crystal  space group  method  remark  energy of mixing from NbMnRu2 and CrMnRu2 in the P4/mmm structure [meV/atom]
monoclinic Nb₂CrMn₃Ru₆  No. 12  LDA  doubtful: it includes the strain energy of another functional's geometry  24.12